DFT results

- the reaction TiBr4(g) + 2 SiH4(g) → TiSi2(s) + 2 H2(g) + 4 HBr(g): optB88-vdW//rev-vdW-DF2 (remark: this method missed its lab check, putting depositions too far uphill) electronic contribution to the reaction energy 3.47 eV, ΔG at 200 °C with each gas at 1 bar 1.68 eV, ΔG at 300 °C with each gas at 1 bar 1.34 eV, ΔG at 400 °C with each gas at 1 bar 1.00 eV
- dissociation of RuOBr4⁻ into RuBr4⁻ and O in the gas phase: ωB97M-V//ωB97X-D3(BJ) (remark: not checked against measurements; unsure, as CCSD(T) disagrees; a ground state's spin is unsure) D(0 K) 3.48 eV
- a-Al2O3 (7.2 OH/nm²), F atom (in a molecule with no bond to the surface; bonded to S; F-S 1.55 Å; one of 2 alike) of intact adsorbed SF4, coverage 0.90 × 10¹⁴ cm⁻²: r2SCAN ΔSCF on r2SCAN+rVV10 geometries (remark: not checked against measurements; one small patch, and a learned potential made the glass; the surface is metastable, as it has a lower form; partly dissociated, with a bond stretched by over 18%; at best metastable, as a reacted form is lower) initial-state part of the F 1s shift (relative to F bonded to S in gaseous SF4, 1.56 Å from its heavy neighbour) 0.93 eV
- amorphous InGaZnO4, 10 O atoms (those within 4 Å of the defect) at interstitial H (charge -1; as H on metal; nearest metals Zn at 1.8 Å, Ga at 1.8 Å, In at 2.1 Å, In at 2.7 Å and Zn at 3.1 Å): r2SCAN meta-GGA (remark: not checked against measurements; a learned potential made the glass; usually not the lowest form at this charge; without the cell's charged background, about 0.2 eV higher per unit of positive charge) initial-state contribution to the mean oxygen 1s binding-energy shift from the same atoms in the absence of the defect -0.14 eV
- neutral Zr atom interacting with a second neutral Zr atom in vacuum, unrestricted formalism, lowest electronic state obtained: scalar-relativistic r2SCAN (remark: the basis may hold a barely bound electron too tightly) expectation value of the S² operator with the atoms 0.35 Å apart 1.00
- barium-doped HfO2 in the polar Pca2_1 phase, Ba on 3.12% of cation sites with compensating V_O on 1.56% of O sites, (001) film, +1% biaxial strain, Hf31BaO63 SQS cell, homogeneous polarization switching via Pbcm with O crossing the cation planes: r2SCAN+rVV10 mean anion displacement between the two polarization states, relative to the cations 0.684 angstrom, average effective charge carried by an anion during switching -2.08 e
- SiFClI → SiClI + F (gas phase): CCSD(T)//ωB97X-D3(BJ) (remark: not checked against measurements) dissociation energy at 0 K 4.67 eV
- gas-phase H2 activation by IrH(CO)3 through oxidative addition to yield IrH3(CO)3: PW6B95-D3(BJ)//ωB97X-D3(BJ) (remark: the same calculation in ωB97M-V missed its lab check on transition metals' reaction enthalpies) ΔH of reaction at 298 K -67.9 kJ/mol
- NH3_ads on tungsten (110): detailed balance with unit sticking on r2SCAN+rVV10//rev-vdW-DF2 (remark: the same calculation in rev-vdW-DF2 missed its lab check on binding energies) log10 k_des (s⁻¹) at 200 °C 2.2, log10 k_des (s⁻¹) at 300 °C 4.4, log10 k_des (s⁻¹) at 400 °C 6.0
- non-crystalline In–Ga–Zn oxide with [In]:[Ga]:[Zn] = 2:2:1, O atom (bonded to 1 In, 1 Ga and 1 Zn; 2.03 Å from the defect) at interstitial H (charge -1; as a hydroxyl; nearest metals Zn at 2.5 Å, In at 2.7 Å, Zn at 2.7 Å, In at 3.0 Å and Ga at 3.1 Å): r2SCAN meta-GGA (remark: not checked against measurements; a learned potential made the glass; metals trap two of the electrons, and in HSE06 such forms are almost never as stable as charge +1; without the cell's charged background, about 0.2 eV higher per unit of positive charge; with the core hole its sign may differ) initial-state O 1s core-level shift (CLS) from the mean O binding energy in the defect-free film -0.29 eV, O 1s BE shift (initial state only, same atom, defective minus pristine) -0.09 eV
- dissociative electron capture by gaseous CH2FCHF2 to give CHF2CH2 + F⁻, parent molecule: 1,1,2-trifluoroethane: B2GP-PLYP-D3(BJ)//ωB97X-D3(BJ) (remark: not checked against measurements) reaction threshold energy from thermochemistry at 0 K 1.30 eV
- 4H-silicon carbide, complex formed by phosphorus at the silicon position and antisite carbon on the silicon sublattice, 4H polytype, charge +1, C1 symmetry, local vibrational mode: the 3rd highest of 7, mostly of atoms other than the defect's C and P, in a phonon gap: RPBE at r2SCAN's lattice (remark: its lab check passed, but had no case like this) harmonic wavenumber ν̃ 706 cm^-1
- Lu3Ni6Si2 (space group Im-3m), r2SCAN structure: HSE06 + Boltzmann transport with a constant relaxation time (remark: the same calculation in r2SCAN missed its lab check on Hall coefficients for a constant mean free path) ordinary Hall coefficient for ωcτ ≪ 1 at 295 K (RH < 0 for electrons) -78.9 ×10⁻¹⁰ m³/C
- substrate-free HfO2 film with a thickness of 3 cation layers, cut parallel to the (001) plane of the polar Pca21 crystal, 1 O²⁻ relocated to the positive face from the negative face for every 52 Å², 1 by 2 surface cell, polar direction parallel to c: r2SCAN+rVV10 (remark: not checked against measurements; it may have no barrier to the lower form; only metastable) cation layer 1–2 spacing (numbering from the +P face) 2.525 angstrom, cation layer 2–3 spacing (numbering from the +P face) 2.484 angstrom
- amorphous AlF3, reaction Al* + F* + Ga(NMe2)3(g) → Al(NMe2)* + GaF(NMe2)2(g) at a top Al atom (originally bonded to 5 F), in-plane supercell area: 1.39 nm2: HSE06-D3(BJ)//r2SCAN+rVV10 (remark: not checked against measurements; one site of one small amorphous model) reaction energy of ligand uptake 0.20 eV
- the aqueous cleavage of the Si-N bond of SiF3-NHSiH3 (a cluster model of silicon nitride) by water, 3 further explicit waters, in pure water, associative path: DLPNO-CCSD(T)/CBS//B3LYP-D4 plus ωB97M-V/SMD solvation (remark: this method missed its lab check; in ωB97M-V/SMD it lies below a neighboring minimum, so is no barrier from that side) relative Gibbs energy of TS2 (hydrogen transfer, 25 °C, separated reactants as zero) 18.5 kJ/mol
- Al-site Ag in the Σ5 (310)/[001] symmetric tilt GB of NiAl with the CsCl structure, 3.86 solutes per nm² of boundary: PBEsol + Landauer transport (remark: the same calculation in r2SCAN missed its lab check on pure metals' clean boundaries; the solute changed the boundary's structure; may not be converged) change in specific resistance relative to the clean grain boundary 0.113 fΩ m², resistance-area product 0.669 fΩ m², mean electron reflectivity 40.2 %, Landauer conductance per unit area 0.6015 ×10¹⁵ S/m²
- clean Si(001)-(2×1) under +3.0% biaxial strain, reaction SiH3CH3(g) → SiH2CH3* + H* (dissociative adsorption) at the two atoms of one dimer (bare Si and bare Si), 2.51 nm² simulation cell: transition-state theory on HSE06-D3(BJ)//r2SCAN+rVV10 (remark: r2SCAN+rVV10 missed its lab check on barriers) lg(k/s⁻¹), adsorbed state → TS, at 800 °C 11.1, lg(k/s⁻¹), adsorbed state → TS, at 1000 °C 11.3
- fully strained In0.5Ga0.5P on (001) GaAs, mean line of the regular P atoms inside the In0.5Ga0.5P in a stack: PBEsol ΔSCF on HSE06 geometries (remark: one small model of the interface; the alloy is an ordered stand-in) E_VBM(GaAs) − ECL(P 2p3/2), calibrated to one measured line 128.66 eV
- reaction Mo((CH3)3CN)2(N(CH3)2)2(NH2)* → Mo((CH3)3CN)2(HN(CH3)2)(N(CH3)2)(NH)* on Mo/N-terminated β-Mo2N(001): harmonic transition-state theory on rev-vdW-DF2 (remark: this method missed its lab check on barriers; the program warned about an electronic state; a much lower path may exist) log10(k1/s⁻¹), forward step, T = 200 °C -7.8, log10(k1/s⁻¹), forward step, T = 300 °C -3.9, log10(k1/s⁻¹), forward step, T = 400 °C -1.1, log10 of the reverse rate constant in s⁻¹ at 300 °C -2.7
- amorphous indium-gallium oxide (1:2 In:Ga), Ga atom (bonded to 5 O; to 6 O without the defect; 3.05 Å from the defect) at interstitial H (charge -1; as a hydroxyl; nearest metals In at 2.6 Å, In at 2.7 Å, Ga at 2.9 Å, Ga at 3.0 Å and Ga at 3.2 Å): LAK on r2SCAN geometries (remark: such values missed their lab check; a learned potential made the glass; metals trap two of the electrons, and in HSE06 such forms are almost never as stable as charge +1; includes a lasting rearrangement of the glass) C_Q(⁷¹Ga) 31.3 MHz
- wurtzite gallium(III) nitride (space group No. 186), fluorine in an interstitial position, charge 0, spin 1/2, about Cs symmetry, nucleus: Ga with 4 N at 1.95 Å, 1.95 Å from the atom with the most spin, mean of 2 alike: PBEsol on HSE06 geometries (remark: this charge is never the stable one) CQ(⁶⁹Ga) 16.5 MHz, spin density integrated over the atom's Voronoi cell -0.004 electrons
- gas-phase dissociative electron attachment e⁻ + TMDSO → CH3SiHOSiH(CH3)2⁻ + CH3, parent molecule: 1,1,3,3-tetramethyldisiloxane: r2SCAN-D4//ωB97X-D3(BJ) (remark: not checked against measurements) reaction threshold energy from thermochemistry at 0 K 2.66 eV
- deformation-type (intrinsic) stacking fault on (111) in a random fcc Cu0.5Pd0.5 alloy, segregation not included: r2SCAN meta-GGA (remark: rough) expansion normal to the fault plane 0.03 angstrom